[r²SCAN+rVV10 with HSE06 band edges] AlSb (F-43m), I on Sb's site, in the growth that favours it most, with chemical potentials relative to the elements of -1.06 eV for I and -0.48 eV for Sb (remark: not checked against measurements): formation energy for EF in the middle of the band gap = 2.26 eV
[RPBE] single Mg adatom on Mo(110)-(2×1)-O with 0.5 ML of O in threefold hollow sites, surface reactions not excluded (remark: the same calculation in r2SCAN+rVV10 missed its lab check; it reacts with the surface, and a lower structure may well be missing): adatom adsorption energy vs. free atom, sign chosen so that positive means bound = 1.41 eV
[r²SCAN+rVV10] bare, unpassivated (-111) surface of the monoclinic polymorph of ZrO2, Cl atom (bonded to Si; 3.8 Å above the adsorbate-free surface's top heavy atom) of intact adsorbed SiCl4, coverage 0.75 × 10¹⁴ cm⁻² (remark: at best metastable, as a reacted form is lower): Cl–Si bond length = 2.12 Å
[PBEsol] otherwise H-covered Si(110), band of the umbrella of CH3 bonded to Si (one mode per cell) at the reacting site after the step Ga(CH3)3(g) → Ga(CH3)2* + CH3* (at two bonded surface atoms (bare Si and bare Si)), 1.3 nm² cell (remark: not checked against measurements; the product may have lower forms; rough, from few k-points): in-plane IR intensity per cell (x + y) = 3.0 km/mol
[r²SCAN+rVV10] adatom of H on free-standing monolayer WSe2 (2H) under 2% biaxial compression (remark: the same atoms are lower as another defect; such values missed their lab check): (+1/0) level relative to the valence band maximum = 0.62 eV, (+1/0) level's depth below the conduction band minimum = 1.14 eV, absolute (+1/0) transition level (vacuum level = 0) = -4.64 eV, (0/−1) level relative to the valence band maximum = 1.46 eV, (0/−1) level's depth below the conduction band minimum = 0.31 eV, absolute (0/-1) transition level (vacuum level = 0) = -3.81 eV
[r2SCAN] germanium vacancy close to the interface between SiO2 and Si0.5Ge0.5(001) strained to the Si lattice constant, d_int = 6.2 Å in Si0.5Ge0.5 (interface #2), 1NN shell: 2 Ge, 2 Si (remark: one site in one model; a nearby site is lower; a lower state of another sort isn't counted; not converged with the cell's size; the same calculation in HSE06 missed its lab check): effective U for charge state -2 = 0.69 eV, effective U for charge state -3 = 0.10 eV
[HSE06] rhombohedral yttrium oxyfluoride (R-3m), Re_Y defect: 300 K emission peak width (FWHM) for capture of a VBM hole by the +1 charge state = 0.86 eV
[binary-encounter-Bethe (BEB) theory on G0W0 levels//ωB97X-D3(BJ)] gaseous Rh(iPr-amd)(CO)2, name: dicarbonyl(N,N'-diisopropylacetamidinato)rhodium (remark: not checked against measurements): rate coefficient for ionization by electron impact (Maxwell–Boltzmann distribution, k_BT_e = 2 eV) = 1.5e-15 m³/s, rate coefficient for ionization by electron impact (Maxwell–Boltzmann distribution, k_BT_e = 3 eV) = 9.6e-15 m³/s, rate coefficient for ionization by electron impact (Maxwell–Boltzmann distribution, k_BT_e = 5 eV) = 5.6e-14 m³/s, rate coefficient for ionization by electron impact (Maxwell–Boltzmann distribution, k_BT_e = 10 eV) = 2.8e-13 m³/s
[rev-vdW-DF2] inward migration of O at the IrSi(011) surface with Si termination, lattice parameters ordered b < a < c, most weakly bound atom from the O adlayer of 10.2 atoms nm⁻² (8 per cell), remaining adatoms untouched on the surface, moving from its lowest-energy surface site down to its lowest-energy site at 0–2.15 Å depth (remark: not checked against measurements; the layer reconstructs the surface, and other reconstructions may be lower; a whole plane shifted sideways, so it may depend on the slab's size; the highest saddle may be that of a move along the surface; the saddle leads to a state with a displaced host atom): overall activation barrier Ea (not ZPE-corrected) = 2.76 eV, ZPE-corrected barrier minus uncorrected barrier = -0.03 eV, frequency factor at 300 °C = 7e+12 s⁻¹
[r²SCAN+rVV10//rev-vdW-DF2] Cu(CH3CH(CH3)NC(CH3)NC(CH3)CH3) adsorbed on Al/Cu-terminated θ-CuAl2(101) (remark: the same calculation in rev-vdW-DF2 missed its lab check): formation energy relative to Cu(s), CH4(g), NH3(g) and H2(g) = 6.77 eV
[r²SCAN on HSE06 geometries] corundum (alumina), Sc_Al defect, charge +1, spin 1/2, about C1 symmetry, nucleus: O with 3 Al at 1.86 to 2.01 Å, with the most spin: ¹⁷O quadrupole coupling constant = -8.39 MHz, net unpaired spin inside the atomic Voronoi polyhedron = 0.509 electrons
[PBEsol] β-Si3N4(0001) with no adsorbed species, band of the Si-C stretch of CH3 bonded to two Si (one mode per cell) at the reacting site after the step SiMe3(NMe2) → SiMe3* + NMe2*, simulation cell of 1.5 nm² (remark: the product may have lower forms): mean bond distance of the stretching bonds = 1.940 Å
[DD-PBE0 on HSE06 geometries] disilicon dinitride oxide (Cmc21), Ni_Si defect, charge -1, spin 3/2, about C1 symmetry, nucleus: O with 2 Si at 1.62 to 1.63 Å, 4.33 Å from the atom with the most spin: ¹⁷O Fermi contact term = -0.80 MHz, uniaxial hyperfine constant b of the oxygen-17 nucleus (A∥ = a + 2b) = -0.40 MHz, ¹⁷O quadrupole coupling constant = -5.22 MHz, net unpaired spin inside the atomic Voronoi polyhedron = 0.006 electrons
[r²SCAN on HSE06 geometries] low quartz (silica), C_O-Cu_i associate, charge +2, spin 1/2, about C1 symmetry, nucleus: Si with 3 O at 1.59 to 1.60 Å and 1 C at 1.85 Å, 1.85 Å from the atom with the most spin (remark: may be spin-contaminated; the isotropic part lacks core polarization): isotropic HFCC of ²⁹Si = 31.8 MHz, silicon-29 dipolar hyperfine coupling constant (A∥ − A_iso)/2 = -2.15 MHz
[G0W0@ωB97X-D3(BJ)//ωB97X-D3(BJ)] gaseous Li(dmae), name: (2-dimethylaminoethoxo)lithium (remark: not checked against measurements): binding energy of occupied level 8, counted from the highest, with levels of like energy grouped = 14.6 eV, binding energy of occupied level 9, counted from the highest, with levels of like energy grouped = 15.9 eV, binding energy of occupied level 10, counted from the highest, with levels of like energy grouped = 16.5 eV, binding energy of occupied level 11, counted from the highest, with levels of like energy grouped = 16.6 eV, binding energy of occupied level 12, counted from the highest, with levels of like energy grouped = 18.6 eV, binding energy of occupied level 13, counted from the highest, with levels of like energy grouped = 20.7 eV
[HSE06] aluminum nitride, Ca_Al-Vac_N associate, total magnetization (μB): 0 for q = 0, 1 for q = -1: configuration coordinate displacement ΔQ for the 0/-1 transition = 1.55 amu^½ Å, maximum atomic displacement between charge states 0 and -1 = 0.14 Å
[rev-vdW-DF2] the reaction Zn(C2H5)2* → Zn(C2H5)* + C2H5* on Ir(111) precovered with 3.1 acac per nm², 1.61 nm² cell, acac: acetylacetonate (remark: the layer has a lower arrangement that the search missed; the layer rearranges into a higher form than its reference, and a lower one may exist; the search may have missed a lower arrangement of the layer; getting through the layer probably has a higher barrier): Zn-C separation at the saddle point for the dissociating bond = 2.30 Å, abs(ν_imag) at the TS, rigid slab = 87 cm^-1, net Bader charge on the adsorbate in the activated complex = 0.13 e, ZPE(TS) − ZPE(reactant state) = -0.01 eV
[rev-vdW-DF2 on r²SCAN+rVV10 geometries] Si27C18O45H54 model of porous organosilicate glass (SiCOH) with two methyls for every three silicon atoms, reaction Si-CH3 + H2S → Si-SH + CH4 of one molecule with one Si-CH3 bond, for one 1.84 Å Si–C bond selected for low transition-state energy, attacked Si coordinated by 3 O and 1 C, leaving C by 3 H and 1 Si, at 111°, 111° and 111° to the breaking bond (remark: the same calculation in r2SCAN+rVV10 missed its lab check on reaction energies; the glass is a bond-switching model): ΔE_rxn (vs. free molecule + empty glass, by-product removed to the gas phase, negative = favourable) = -0.66 eV
[DD-PBE0 on HSE06 geometries] beta-Ga2O3 (C2/m), Te on O's site, charge +1, spin 1/2, on the O site with 3 Ga at a mean 1.91 Å, about Cs symmetry, nucleus: Ga with 3 O at 1.82 to 1.83 Å and 1 Te at 2.51 Å, 2.51 Å from the atom with the most spin (remark: this charge is never the stable one; the isotropic part lacks core polarization): ⁶⁹Ga isotropic hyperfine coupling = -29.4 MHz, ⁶⁹Ga anisotropic hyperfine parameter b (A∥ = a + 2b) = -0.68 MHz
[r²SCAN-D4/SMD//B3LYP-D4 with no outer waters] aqueous conversion of [VOF(OH)(H2O)3] (distorted octahedral, doublet) to [VOF(OH)(H2O)2] (trigonal bipyramidal, doublet), balancing H2O in the liquid state (remark: not checked against measurements): standard Gibbs energy change (ΔG°, 25 °C) = -16.9 kJ/mol
[ωB97X-D3(BJ)] the transition state of the gas-phase ligand exchange TaHI4 + SiH4 → TaH2I3 + SiH3I, singlet path: interatomic distance R(Ta-I) of the cleaving bond = 2.80 Å, bond order (Mayer) of the Ta–I bond undergoing cleavage = 0.69, interatomic distance R(Si-H) of the cleaving bond = 1.72 Å, bond order (Mayer) of the Si–H bond undergoing cleavage = 0.36, Ta···H separation in the nascent bond = 1.81 Å, Mayer bond order (MBO) of the Ta–H bond being formed = 0.52
[HSE06 on r²SCAN+rVV10 geometries] unsupported 6-cation-layer HfO2 (100) slab cleaved from the antipolar Pbca phase, 2 O replaced with 2 NH per face per 26 Å² surface unit cell, indices based on a 10.0 × 5.2 × 5.0 Å unit cell (remark: not checked against measurements; the bare film is only metastable): formation energy per NH replacing one O of the pristine slab, using NH3 and producing H2O (negative if favorable) = 0.804 eV
[PBEsol on HSE06 geometries] 3C-silicon carbide (F-43m), Cu_Si defect, 3C polytype, charge -2, spin 1/2, about C1 symmetry, nucleus: Cu with 4 C at 2.01 to 2.04 Å, part of the defect and with the most spin (remark: transition-metal guests' couplings missed their lab check; much of the isotropic part may be the PAW potential's error; the orbital term is left out, and may be large): copper-63 isotropic hyperfine parameter = -73.5 MHz
[HSE06] O interstitial near the amorphous HfO2/amorphous In3GaZn2O8 interface, a-In3GaZn2O8, 0.5 Å from interface 2, neighbours 1 Hf + 1 O + 2 Zn at q = 0, 2 Hf + 1 Zn at q = -2 (remark: one site in one model; the glass itself may hold the carrier; includes a wider rearrangement of the stack; the defect moves or rebonds away from this site; this method missed its lab check): trap energy ET − EV for the 0/-2 transition, with respect to the a-In3GaZn2O8 valence band = 1.64 eV, CTL (0/-2) depth below the a-In3GaZn2O8 CBM = 0.63 eV, trap energy ET − EV for the 0/-2 transition, with respect to the a-HfO2 valence band = 1.62 eV, CTL (0/-2) depth below the a-HfO2 CBM = 3.93 eV
[r²SCAN+rVV10] bare Ru(0001), band of the torsion of CH3 bonded to three Ru (mixed with the rock of CH3 bonded to three Ru; one mode per cell) at the reacting site after the step InMe3 → InMe2* + Me*, 1.0 nm² cell (remark: not checked against measurements; the product may have lower forms): per-cell infrared absorption intensity for light polarized normal to the surface = 0.0 km/mol
[PBEsol on r²SCAN geometries] RhSi (Pnma), V migration by the interstitial mechanism, axes b < a < c (remark: not checked against measurements): Em along [010] = 0.75 eV, Em in the (100) plane = 0.85 eV, Em (3D) = 1.22 eV, transition-state solution energy of V, highest saddle, vs. elemental bulk V = 4.10 eV
[PBEsol] Ru at the Σ13 (320) symmetric tilt grain boundary about [001] in fcc Cu, solute coverage of one atom per 0.69 nm² (remark: only its sign in r2SCAN was checked against measurements): free-surface minus interface segregation energy per solute atom (Rice-Wang, negative = embrittling), with the most stable site on either fracture surface = 0.08 eV
[optB88-vdW//rev-vdW-DF2] the reaction RuCl4* + AlCl3* → AlCl4* + RuCl3* on Al/Ru-terminated RuAl(110) (remark: this method puts whole depositions too far uphill): ΔE_rxn (species adsorbed separately) = 0.83 eV
[HSE06 on r²SCAN geometries] amorphous indium gallium zinc oxide with an atomic ratio of In:Ga:Zn = 3:2:1, O atom (bonded to 3 In and 1 Ga; 3.61 Å from the defect) at interstitial H (charge +1; as a hydroxyl; nearest metals Ga at 2.4 Å, In at 2.6 Å, Ga at 2.7 Å, Ga at 3.1 Å and Ga at 3.2 Å) (remark: such values missed their lab check; a learned potential made the glass; includes a lasting rearrangement of the glass): C_Q(¹⁷O) = -2.40 MHz
[r2SCAN] NbAl3 (I4/mmm), Cu on Al's site, the lowest of the inequivalent sites: partial charge on copper from Bader analysis = -1.01 e, magnetic moment on the Cu atom = 0 μB, defect relaxation volume = -2.2 Å^3, shortest Cu-Al interatomic distance = 2.63 Å, shortest Cu-Nb interatomic distance = 2.92 Å
[optB88-vdW on rev-vdW-DF2 geometries] clean θ-TaN(0001) (Ta-terminated), ordered monolayer of the thiol C12H26S (R-SH → RS* + ½ H2, R = dodecyl) (remark: this kind of calculation missed its lab check): SAM packing density with the lowest energy per adsorbate (3.84 vs 4.48 vs 5.38) = 4.48 molecules/nm²
[PBE0-D3(BJ) on r²SCAN+rVV10 geometries] amorphous phase of GeS2, one HCl molecule, at one supercell's bottleneck, with a closest H–S contact of 1.97 Å and its centre 2.56 Å from the nearest atom of the empty host (remark: not checked against measurements; a learned potential made the glass; for the intact gas, which may also react with the glass): permeation activation energy EP (maximum along the most favorable pathway through the glass, measured from the free gas) = 0.51 eV, diffusion barrier (highest point on the lowest-barrier path through the glass, relative to the lowest-energy site) = 0.96 eV